Computed values

r2SCAN+U run on pyroxene CaCoGe2O6 finished: crystallographic density Dx = 4.72 g/cm3, decomposition energy (negative if stable) = -1 meV per atom
DFT-r2SCAN run on Sr3Al2Ge2 (Immm) finished: V/N = 28 Å³ per atom
DFT-r2SCAN run on K2Mg3H8 (C2/m) finished: magnetization M = 0.0 μB per atom
DFT-r2SCAN run on tetragonal Ra2HCl2F (P4/nmm) finished: compression modulus = 37 GPa